DFT results

Within WC, the (110) surface of GdCu in Pm-3m (14.6 Å film) is found to have a computed band gap of 0.00 eV.